Q: What does r²SCAN give for an O atom (bonded to 2 In, 1 Ga and 1 Zn; 3.99 Å from the defect) at interstitial H (charge +1; as a hydroxyl; nearest metals Zn at 2.5 Å, In at 2.6 Å, In at 2.7 Å, Zn at 2.9 Å and In at 3.1 Å) in amorphous In-Ga-Zn oxide (In:Ga:Zn = 2:1:2) (remark: not checked against measurements; a learned potential made the glass; without the cell's charged background, about 0.2 eV higher per unit of positive charge; with the core hole its sign may differ)?
A: The initial-state O 1s binding-energy shift (relative to its element's mean in the defect-free film) is 0.28 eV and the initial-state O 1s binding-energy shift (relative to the same atom without the defect) is 0.04 eV.